Computed values

Task: estimate the HISS result for the N_O defect in a-In-Ga-Zn-O with a cation ratio of In:Ga:Zn = 2:3:1 (mean over sites) (remark: a learned potential made the glass; not checked against measurements, and a related check on crystals missed).
Answer: transition level below conduction band (+1/-1) 1.45 eV and transition level above valence band (+1/-1) 2.14 eV

Task: estimate the HISS result for Nb on Ga's site in wurtzite GaN [P63mc] (net spin 1 μB at charge +1 and 2 μB at charge 0) (remark: from an extrapolated curve; such barriers missed their lab check, and real ones can be far lower).
Answer: classical capture barrier from the configuration-coordinate curves (hole capture at charge 0) 2.24 eV

Task: estimate the CCSD(T)//ωB97X-D3(BJ) result for gaseous PdF3 (name: palladium trifluoride) (remark: not checked against measurements).
Answer: vertical electron affinity 4.39 eV, adiabatic electron affinity 4.77 eV and anion vertical detachment energy 5.08 eV

Q: What does rev-vdW-DF2//r2SCAN+rVV10 give for the removal of one surface atom as SiBr2(g) on Si(111), H-capped at every top Si atom, with Br in place of 2.6 H per nm² (1.15 nm² cell) (remark: not checked against measurements; an upper bound)?
A: The removal energy (at the easiest site found, with any ligands taken from the surface) is 6.20 eV.

Q: What does DFT (r2SCAN) give for P migration by the interstitial mechanism in ZrSiO4 [I41/amd] (path: the lowest for long-range travel along one line, charge -1) (remark: a rival form or path lies close; not checked against measurements)?
A: The lowest principal value of the saddle's elastic dipole less the ground state's orientation average (positive if it expands the crystal) is -10.9 eV, the middle principal value of the saddle's elastic dipole less the ground state's orientation average (positive if it expands the crystal) is -3.0 eV and the highest principal value of the saddle's elastic dipole less the ground state's orientation average (positive if it expands the crystal) is 7.3 eV.

Q: What does transition-state theory on r2SCAN+rVV10 give for the reaction MoF6 → MoF5* + F* at a full inhibitor layer of trimethoxy(propyl)silane (bound by Si(nPr)(OMe)3 + H* → SiC5H13O2* + CH4O; 2.8 per nm²), less one molecule per cell, on amorphous SiO2 with 4.1 OH per nm² (1.45 nm² cell, gas at 10 Pa) (remark: not checked against measurements; an unconfirmed saddle; one patch of a glass that a learned potential made; the slab has a lower form; with estimated vibrations)?
A: The Arrhenius activation energy of the reaction from the adsorbed state (400 °C) is 0.69 eV, the log10 of the prefactor of the reaction from the adsorbed state in s⁻¹ (400 °C) is 11.1, the log10 of the rate constant of the reaction from the adsorbed state in s⁻¹ (400 °C) is 5.9 and the log10 of the forward rate per site in s⁻¹, ignoring the reverse reaction (400 °C) is -2.1.

Q: What does DFT (r2SCAN) give for amorphous InGaZnO₄ with one added water molecule (intact or forming two hydroxyl groups) (charge 0, as two hydroxyls, with O bonded to Zn at 1.92 Å, In at 2.11 Å, Zn at 2.24 Å, and O bonded to Ga at 1.96 Å, Zn at 2.17 Å, Ga at 2.20 Å) (remark: a learned potential made the glass)?
A: The highest harmonic wavenumber of the defect's atoms, with the host held is 3555 cm-1 and the mean Bader charge of that O is -1.28 e.

Q: What does harmonic transition-state theory on r2SCAN+rVV10//rev-vdW-DF2 give for Si₂H₆(ads) → SiH₃SiH₂(ads) + H(ads) on Mo(110) at a (CH₃)₃CN precoverage of 2.9 nm⁻² (1.75 nm² cell) (remark: the same calculation in rev-vdW-DF2 missed its lab check on clean surfaces' barriers; the saddle is mainly another motion than the bond's breaking)?
A: The log10 of the reaction probability per collision from the gas (300 °C, if the layer doesn't block it) is -3.4.

Q: What does ωB97M-V/SMD//B3LYP-D4 give for the aqueous cleavage of the Si-Br bond of Si(SiH3)3-Br (a cluster model of silicon after a halogen's etch) by water (helped by NH3) (3 further explicit waters, etchant at 1 mol/L, direct path with no adduct) (remark: this method missed its lab check; rough, as its top isn't a saddle)?
A: The gas-phase electronic part of the Gibbs energy barrier at 25 °C is -60.0 kJ/mol, the continuum solvation part of the Gibbs energy barrier at 25 °C is 31.6 kJ/mol, the zero-point part of the Gibbs energy barrier at 25 °C is 5.4 kJ/mol, the thermal enthalpy part of the Gibbs energy barrier at 25 °C is 1.8 kJ/mol and the entropic (-TΔS) part of the Gibbs energy barrier at 25 °C is 50.8 kJ/mol.

Q: What does DFT (r2SCAN) give for oxygen interstitial close to the amorphous HfO₂/amorphous InGaZn₄O₇ interface (3.3 Å into the amorphous InGaZn4O7 from interface 1, bonded to 1 O + 2 Zn at charge 0, bonded to 1 Hf + 3 Zn at charge -2, Fermi level at the VBM of amorphous InGaZn4O7, against O2 molecules) (remark: one site in one model; includes a wider rearrangement of the stack; the defect moves or rebonds away from this site; its depth differs with its charge; not checked against measurements)?
A: The formation energy (charge -1) is 1.51 eV.

Q: What does RPBE on r2SCAN geometries give for interstitially incorporated Ag in amorphous TiN (relaxed from the largest voids, mean over sites) (remark: the same calculation in r2SCAN missed its lab check; a learned potential made the glass; the glass settled further at some sites; other atoms move most in some hops; single hops understate the barrier to diffusion)?
A: The barrier of the easiest single hop is 1.64 eV and the solution energy at the easiest hop's saddle (against bulk Ag) is 3.59 eV.

Task: estimate the r2SCAN+rVV10//rev-vdW-DF2 result for the reaction CCCCC* → CCC* + C2* on Si-terminated C54-TiSi2(111) (remark: the same calculation in rev-vdW-DF2 missed its lab check; the surface itself rearranges; a much lower path may exist).
Answer: activation barrier from the adsorbed reactant 1.38 eV

Q: What does PBE0-D3(BJ)//ωB97X-D3(BJ) give for the dissociation of an isolated SiHBrI₂ molecule into SiHI₂ and Br⁻ upon capture of a free electron (remark: not checked against measurements)?
A: The thermochemical threshold energy at 0 K is 0.41 eV.

Task: estimate the LAK ΔSCF on r2SCAN geometries result for a Ti atom (bonded to 1 O at 1.83 Å and 5 N at 2.09 to 2.26 Å; in the electrode's outer plane) in a stack of TiN(001)/a-HfO₂/TiN(001) stack with 5.2 extra O atoms per nm² (remark: atoms' shifts narrowly missed their lab check; one small model of the interface; the stack has a lower, rebuilt form).
Answer: core-level Ti 2p3/2 binding energy (from the Fermi level, calibrated to one measured line) 455.90 eV and core-level Ti 2p binding-energy shift (relative to the mean line inside the electrode) 0.97 eV

Q: What does ωB97M-V//ωB97X-D3(BJ) give for gas-phase fragmentation of the MnO₂F⁻ anion to F⁻ and neutral MnO₂ (remark: not checked against measurements; unsure, as CCSD(T) disagrees; the double hybrid and the other functionals disagree; a ground state's spin is unsure)?
A: The dissociation energy at 0 K is 4.40 eV.

Task: estimate the CCSD(T)//PBE0-D3(BJ) result for the gas-phase reaction ZnEt → Zn + Et.
Answer: bond dissociation enthalpy at 298 K 50.7 kJ/mol

Task: estimate the ωB97M-V//ωB97X-D3(BJ) result for gaseous Si2H5 (name: disilanyl radical).
Answer: Si 3p share of the extra electron's orbital in the relaxed anion 72 %, Si 3s share of the extra electron's orbital in the relaxed anion 19 %, H 1s share of the extra electron's orbital in the relaxed anion 7 % and root-mean-square radius of the extra electron's orbital in the relaxed anion 1.9 Å

Q: What does harmonic transition-state theory on rev-vdW-DF2 give for the reaction of adsorbed cyclo[CCH₂CH₂CHCHCH₂CHCH] with adsorbed O to adsorbed cyclo[CCCH₂CH₂CHCHCH₂CH] and OH on Rh(211) (remark: this method missed its lab check on barriers)?
A: The log10 of the forward rate constant in s⁻¹ (200 °C, per site at unit coverages) is 1.7, the log10 of the forward rate constant in s⁻¹ (300 °C, per site at unit coverages) is 3.7, the log10 of the forward rate constant in s⁻¹ (400 °C, per site at unit coverages) is 5.1 and the log10 of the backward rate constant in s⁻¹ (300 °C, per site at unit coverages) is 0.8.

Task: estimate the ωB97X-D3(BJ) result for gaseous SH(OiPr) (name: hydrido(isopropoxo)sulfur).
Answer: zero-point energy 2.946 eV

Q: What does r2SCAN-D4//ωB97X-D3(BJ) give for gaseous CHBr2 (name: dibromomethyl radical)?
A: The adiabatic ionization energy is 8.12 eV.

Q: What does hybrid DFT (HSE06) give for a Si dangling bond (backed by three O) with added SH near the interface of SiO2 on the polar faces of 4H-SiC (4.6 Å into the amorphous SiO2 from interface 1, the Si face, (0001), of 4H-SiC against SiO2) (remark: one site in one model)?
A: The net spin moment (charge state 0) is 0.00 μB.

Task: estimate the ωB97M-V/SMD//B3LYP-D4 result for the reaction of Si(OH)₃(CH₂CH₃) with H₂O in water to give CH₃(CH₃) and Si(OH)₄ (undissociated molecules at 1 mol/L in pure water, no explicit solvent) (remark: checked against only a few measurements).
Answer: Gibbs energy of reaction at 25 °C -106.8 kJ/mol and electronic energy of reaction -96.1 kJ/mol

Task: estimate the HSE06 ΔSCF on r2SCAN geometries result for an O atom (of a hydroxyl; neighbours Zn at 2.00 Å (which has 4 O), Zn at 2.11 Å (4 O), Zn at 2.14 Å (4 O); H at 0.972 Å; 0.97 Å from the defect) at interstitial H (charge +1; as a hydroxyl; nearest metals Zn at 2.4 Å, Zn at 2.5 Å, Zn at 2.5 Å, Zn at 2.6 Å and Zn at 2.6 Å) in amorphous gallium zinc oxide with an atomic Ga:Zn ratio of 1:5 (remark: a learned potential made the glass; without the cell's charged background, about 0.2 eV higher per unit of positive charge).
Answer: core-level O 1s binding-energy shift (relative to its element's mean in the defect-free film) 1.49 eV

Task: estimate the PBEsol on r2SCAN geometries result for the model's 39 N atoms bonded to six Ti in the electrode in a stack of TiN(001)/a-Ta₂O₅/TiN(001) stack with 5.2 extra O atoms per nm² (remark: atoms' shifts narrowly missed their lab check; one small model of the interface).
Answer: mean initial-state N 1s binding-energy shift (relative to the mean line inside the electrode) -0.14 eV, lowest initial-state N 1s binding-energy shift (relative to the mean line inside the electrode) -0.42 eV and highest initial-state N 1s binding-energy shift (relative to the mean line inside the electrode) 0.09 eV

Task: estimate the LAK on r2SCAN geometries result for an O atom (neighbours Ga at 1.88 Å (which has 4 O), Ga at 1.90 Å (5 O), Zn at 2.03 Å (5 O); H at 2.10 Å; 2.1 Å from the defect) at interstitial H (charge 0; as H on metal; nearest metals Zn at 1.7 Å, Ga at 1.9 Å, In at 2.9 Å, Ga at 3.1 Å and In at 3.1 Å) in amorphous In-Ga-Zn oxide (In:Ga:Zn = 2:2:1) (remark: a learned potential made the glass; the structure isn't a minimum in HSE06; this form is never the stable one in HSE06).
Answer: net s spin on the atom (in its PAW sphere) 0.007 electrons and net p spin on the atom (in its PAW sphere) 0.147 electrons

Q: What does optB88-vdW//rev-vdW-DF2 give for Ni/NiAl(110) adlayer system with atomic Ni on the mixed Al/Ni termination (0.94 nm² cell) (remark: not checked against measurements; lies above a mixture of thinner and denser layers in rev-vdW-DF2)?
A: The mean formation energy per adsorbate (4.3 per nm², against Ni(s)) is 0.62 eV, the mean formation energy per adsorbate (8.5 per nm², against Ni(s)) is 0.42 eV and the mean formation energy per adsorbate (12.8 per nm², against Ni(s)) is 0.31 eV.

Task: estimate the r2SCAN+rVV10 result for the band of the O-H stretch of OH bonded to Ge (the lower in wavenumber of 2 such; one mode per cell) at the reacting site after the step O-H* + HfCl4 → O-HfCl3* + HCl on (OH + H)/Ge(100)-(2×1) with one pair on every dimer and all pairs oriented alike along the row (1.3 nm² cell) (remark: the product may have lower forms).
Answer: harmonic wavenumber 3702 cm-1, anharmonic wavenumber (Morse estimate) 3510 cm-1 and harmonic wavenumber with D in place of H 2695 cm-1

Q: What does RPBE//r2SCAN+rVV10 give for I-covered Cu(110) at a coverage of 11.2 I atoms/nm², starting from the clean surface (0.72 nm² cell) (remark: a rebuilt layer, which a real surface needn't reach; r2SCAN+rVV10 missed its lab check on level shifts)?
A: The work function is 5.31 eV and the change in work function from the unmodified surface is 1.01 eV.

Q: What does CCSD(T)//PBE0-D3(BJ) give for the gas-phase reaction Al(CH3CH2CH2CH2)(CH3)2 → Al(C2H5)(CH3)2 + C2H4 (remark: not checked against measurements)?
A: The reaction enthalpy at 298 K is 100.7 kJ/mol.

Q: What does scalar-relativistic Hartree-Fock give for an isolated pair of neutral In and Os atoms (lowest electronic state found, classical scattering by the repulsive part of the potential, by centre-of-mass energy) (remark: not checked against measurements)?
A: The momentum-transfer cross section (at 100 eV) is 5.66 Å², the momentum-transfer cross section (at 300 eV) is 3.62 Å², the momentum-transfer cross section (at 1000 eV) is 2.08 Å² and the momentum-transfer cross section (at 3000 eV) is 1.18 Å².

Q: What does transition-state theory on HSE06-D3(BJ)//r2SCAN+rVV10 give for the reaction SiHCl3(g) → SiHCl2* + Cl* (dissociative adsorption) at the two atoms of one dimer (bare Si and bare Si) on H-covered silicon (001) surface with 2×1 periodicity, apart from the reaction site, containing one subsurface Ge atom just under the reaction site (2.36 nm² cell) (remark: r2SCAN+rVV10 missed its lab check on barriers)?
A: The log10 of the rate constant of crossing the barrier in s⁻¹ (from the adsorbed state, 800 °C) is 11.2 and the log10 of the rate constant of crossing the barrier in s⁻¹ (from the adsorbed state, 1000 °C) is 11.3.

Q: What does DFT (r2SCAN) give for layered hexagonal GaN (layers constrained to be planar) doped with 6.25% Ca on the cation sublattice and charge-compensated by 2.08% vacancies on the N sublattice (stress-free, one quasi-random Ga45Ca3N47 cell) (remark: the same calculation in HSE06 missed its lab check)?
A: The calculated band gap (counting any defect levels) is 0.94 eV.